Computed values

Zr3Si3N8 (Imm2, no. 44)
functional: PET-OMat-S+D3(BJ) (machine-learned potential)
cell volume per atom: 11.5 Å³/atom